With r²SCAN with spin–orbit coupling, we obtain for F7 K2 Pb2 Rb1 [C2/m, monoclinic] a SOC-induced valence-band spin splitting of 0.00 meV, a valence-band spin-splitting constant of 0.00 eV Å, a conduction band spin-splitting energy of 0.00 meV and a spin-splitting parameter α of the conduction band of 0.00 eV Å.

With DFT (r2SCAN), we obtain for BaPtF6 (barium hexafluoroplatinate) [R-3, rhombohedral] a formation energy of -2.68 eV per atom.

With r²SCAN+rVV10, we obtain for Br6 Ce1 K1 Na1 [P4_2nm, tetragonal] a magnitude of C_Q(Na) of 0.172 MHz, a highest ν_NQR(Na) of 0.088 MHz, a V_zz(Ce) of 1.44 ×10²¹ V/m² and an EFG asymmetry (Ce) of 0.29.

With r²SCAN+rVV10, we obtain for Br2 Tl1 [I4_1/a, tetragonal] a V_zz(Br) of 43.9 ×10²¹ V/m², an EFG asymmetry (Br) of 0.15, a magnitude of C_Q(Br) of 328 MHz and a highest ν_NQR(Br) of 164 MHz.

With r²SCAN+rVV10, we obtain for Sb1 Se6 Tl5 [C2/m, monoclinic] a volume per atom of 27.5 Å³ per atom.

Calculations on Au1 N1 Ta3 [Cmcm, orthorhombic] with DFT (r2SCAN) yield an intraband plasma frequency of 2.94 eV, a root-mean-square Fermi velocity of 3.45 ×10⁵ m/s, a product of electrical resistivity ρ and carrier mean free path λ of 21.1 ×10⁻¹⁶ Ω m², a ħω_p,min of 2.64 eV, a Drude plasma energy (maximum over directions) of 3.30 eV and a figure of merit ρλ along the optimal transport axis of 17.5 ×10⁻¹⁶ Ω m².

Calculations on TiNbFe2 [P4/mmm] with DFT (r2SCAN) yield an electronic DOS at the Fermi energy of 0.84 per eV per atom.

With r²SCAN+U shifted to the HSE06 gap, we obtain for Mn1 O6 Pt1 Ti1 [P-31c, trigonal] an ordinary refractive index at 589 nm of 3.31 and a n_c(589 nm) of 3.39.